When TiGaAl (I4_1/amd, No. 141) is calculated with r2SCAN, the n(Al 3p) per atom summed over filled states is 2.2 and the occupied Al 3p band center relative to the Fermi level is -3.54 eV.